DFT results

Q: What does r2SCAN give for the (100) surface of HfCuGe (Pnma) (ending in Hf over Cu)?
A: The direction-averaged surface stress (tensile positive) is -0.6 N/m.

Task: estimate the r2SCAN with HSE06 band edges result for a substitutional K impurity at the Ba site in BaSi$_6$ON$_8$ (Imm2, #44) (remark: further charges may be stable).
Answer: ε(-/0) − E$_v$ 1.08 eV and E$_c$ − ε(-/0) 4.54 eV

Q: What does r2SCAN give for the (001) facet of ScWN$_3$ (P2$_1$/m, #11) (terminated by N over W, from the bulk band edges)?
A: The electron affinity is 4.41 eV.

Q: What does r2SCAN give for U$_3$Si$_2$C$_2$ (I4/mmm, #139)?
A: The total magnetic moment per atom is 0.21 μB/atom.